Simulation summary

1. monoclinic Zn2In4Se7S (Pm): HSE06+D3(BJ) (remark: doubtful: it includes the strain energy of another functional's geometry) ΔH_mix relative to ZnIn2S4 (R3m) and ZnIn2Se4 (R3m) 3.649 meV per atom
2. monoclinic Zn2In4Se5S3 (Pm): r²SCANh (remark: doubtful: it includes the strain energy of another functional's geometry) ΔH_mix relative to ZnIn2S4 (R3m) and ZnIn2Se4 (R3m) 3.226 meV per atom